DFT results

Crystal  Space group  Functional  Energy of mixing from LiH2OCl and LiH2OBr in the Cmcm structure [meV/atom]
Li$_2$H$_4$O$_2$BrCl  No. 11  PBE+D3  3.221